Simulation summary

r2SCAN+rVV10 run on orthorhombic Ca2TlPb5 (Pbam, No. 55) finished: volume per atom = 28.8 A^3/atom
DFT (r2SCAN) run on tetragonal MgTiPt2 (P4/mmm, No. 123) (remark: the magnetic order is undecided) finished: maximum atomic magnetic moment μ_max = 0.57 Bohr magnetons, magnetisation μ0M = 0.00 T, spin polarization ratio at the Fermi energy (absolute value) = 0.00 %, energy advantage of parallel spin alignment over the best alternative arrangement = -4 meV per magnetic atom
Boltzmann transport at a constant relaxation time (r2SCAN's bands fitted to HSE06's, with spin-orbit coupling) run on BiZn2VO6 (P-1), temperature: 600, bands: hse06, doping: 19 finished: CRTA Seebeck coefficient α at 600 K for 10¹⁹ cm⁻³ electron doping = -585 μV K⁻¹, electron inertial (conductivity) effective mass at 600 K for n = 10¹⁹ cm⁻³ = 5.37 m0, Nv*K* for 10¹⁹ electrons/cm³ at T = 600 K = 0.8, maximum n-type power factor at 600 K (τ = 10 fs) = 17.4 μW/(cm K²), maximum n-type power factor along the best axis at 600 K (τ = 10 fs) = 34.9 μW/(cm K²), ratio of the maximum n-type power factor along the best axis to the worst-axis power factor at the same carrier concentration and 600 K = 4.4
r2SCAN+U run on monoclinic Li5Ni2(PO4)3 (P2_1/m, No. 11) (remark: the magnetic order is undecided) finished: maximum atomic magnetic moment μ_max = 1.70 Bohr magnetons, magnetisation μ0M = 0.10 T, energy advantage of parallel spin alignment over the best alternative arrangement = 0.0 meV per magnetic atom
DFT (r2SCAN) run on Ga-jadeite (NaGaSi2O6) finished: largest eigenvalue of κ_lat (r2SCAN, phonon BTE, T = 300 K) = 9.30 W/(m K)
DFT (r2SCAN) run on rhombohedral WRu4Ga3 (R-3m, No. 166) finished: total magnetic moment per atom = 0.00 μB/atom
r2SCAN+rVV10 run on BaS3 (P-421m) finished: total magnetic moment per atom = 0.00 μB/atom
DFT (r2SCAN) run on AsHS2 (Pna21), (210) surface finished: surface formation energy = 0.07 J/m^2
DFT (r2SCAN) run on Mg2CoZn3 (R-3m) finished: bulk modulus B = 80 GPa
DFT (r2SCAN) run on orthorhombic SrW2O6 (Pnma, No. 62), (010) slab finished: surface formation energy = 1.25 J/m^2
DFT (PBEsol) run on orthorhombic Y2BeO4 (Pnma, No. 62) finished: calculated density = 4.65 g/cm3, energy relative to competing phases = 39 meV atom⁻¹
r2SCAN+rVV10 run on trigonal Pr2CF2 (P-3m1, No. 164) (remark: 4f moments left out) finished: total magnetic moment per atom = 0.00 μB/atom
DFT (r2SCAN) run on rhombohedral ZnPtO3 (R-3, No. 148) finished: total magnetic moment per atom = 0.00 μB/atom
DFT (r2SCAN) run on Cr2C (P-31m) finished: maximum atomic magnetic moment μ_max = 1.79 Bohr magnetons, magnetisation μ0M = 0.00 T, spin polarization ratio at the Fermi energy (absolute value) = 0.00 %, energy advantage of parallel spin alignment over the best alternative arrangement = -104 meV per magnetic atom
DFT (r2SCAN) run on orthorhombic CsGdBeTe3 (Cmcm, No. 63), (010) slab finished: surface formation energy = 0.23 J/m^2
hybrid DFT (HSE06) run on zinc blende cadmium(II) selenide (F-43m, No. 216) finished: calculated minimum vertical gap between the valence and conduction bands = 1.47 eV, calculated electronic band gap Eg with SOC included = 1.34 eV, calculated density = 5.48 g/cm3, energy relative to competing phases = -432 meV atom⁻¹ [expt.: band gap = 1.7 eV (zincblende, 300 K), band gap = 1.7 eV (sphalerite, 300 K, direct), density = 5.7 g/cm³ (zincblende, 300 K)]
DFT (r2SCAN) run on orthorhombic BaSrY4O8 (Pmc2_1, No. 26) finished: electronic contribution to the dielectric constant from r2SCAN = 3.93
DFT (r2SCAN) run on cubic CaHf3N4 (Pm-3m, No. 221) finished: E_f = -1.78 eV/atom
r2SCAN+rVV10 run on ScInSe3 (Cmc21) finished: calculated density = 5.16 g/cm3, energy relative to competing phases = 62 meV atom⁻¹, atomisation energy per atom = 4.26 eV/atom
DFT (r2SCAN) run on cubic CrAl7 (Fm-3m, No. 225) finished: average Al 2p3/2 screening shift = 0.04 eV
DFT (r2SCAN) run on orthorhombic K6Si10O23 (Amm2, No. 38) finished: calculated band gap Eg = 5.11 eV
DFT (r2SCAN) run on tetragonal SrCa(O2)2 (P4/mmm, No. 123) finished: total magnetic moment per atom = 0.00 μB/atom
DFT (r2SCAN) run on rhombohedral Th2GeBr2 (R-3m, No. 166) finished: spectral width of the hyperbolic region = 1.04 eV, chroma = 9, CIE L* = 54, a* = 7, CIELAB yellow-blue coordinate b* = -6, minimum plasma energy over polarizations = 0.13 eV
DFT (r2SCAN) run on orthorhombic Fe3B2 (Cmmm, No. 65) finished: total magnetic moment per atom = 1.44 μB/atom